Our DFT code (PBE) predicts that the high-k/metal gate stack of TiC over 1.2 nm HfO<sub>2</sub> over 0.4 nm SiO<sub>2</sub> with 3 C incorporated in the oxygen plane and 4 Ta in the contact plane has a threshold voltage of 0.227 V, a channel charge Q<sub>ch</sub>/q of 11.3 10¹²/cm², an effective workfunction of 4.41 eV and an ideal work of adhesion of 8.01 J m-2.
VASP (PBE) gives TiN on 2.1 nm HfO2 and 0.7 nm SiO2, oxygen plane with 3 vacant, contact plane with 4 vacant, second plane with 4 C a threshold voltage of 0.601 V, a log₁₀ J<sub>g</sub> of -7.07 A/cm², a channel charge Q<sub>ch</sub>/q of 1.32 10¹²/cm² and an effective workfunction of 4.81 eV.